Simulation summary

Within PBEsol ΔSCF on r2SCAN geometries, Be on Ga's site next to a vacancy of O in beta-Ga2O3 (C2/m) (charge +1, on the O site with 3 Ga at 1.84 to 1.94 Å and the Ga site with 4 O at 1.84 to 1.87 Å, atom: Ga with 5 O at 1.89 to 2.02 Å, 2.2 Å from the defect) (remark: such values missed their lab check, which had only other elements) is found to have a core-level Ga 2p binding-energy shift (relative to the same site in the perfect crystal) of 0.85 eV and a core-level Ga 2p binding-energy shift (relative to the mean over Ga's sites in the perfect crystal) of 0.78 eV.
One NH3 molecule in amorphous GeS2 (at one cell's bottleneck, centred 2.67 Å from the nearest atom of the undisturbed glass, closest contact H to S 2.60 Å) was studied in rev-vdW-DF2 on r2SCAN+rVV10 geometries (remark: not checked against measurements; a learned potential made the glass; one of the path's saddles is unconfirmed, so the barrier may be too low; a lower path may be missing), where its barrier to permeation (highest point of the easiest path through the glass, relative to the free gas) equals 0.00 eV and its barrier to diffusion (highest point of the easiest path through the glass, relative to the lowest site) equals 1.13 eV.